Calculated properties

Calculations on N on O's site in amorphous InGaZnO4 (at an O site originally bonded to Ga at 1.86 Å, In at 2.17 Å, Zn at 2.18 Å, Zn at 2.19 Å) with HISS (remark: a learned potential made the glass; not checked against measurements, and a related check on crystals missed; one site in one model) yield a V_O filling energy per ½N2 (charge 0 vacant, -1 occupied, ε_F at the CBM, negative if energy is released) of -0.43 eV and a V_O filling energy per ½N2 (charge +2 vacant, -1 occupied, ε_F at the CBM, negative if energy is released) of -1.20 eV.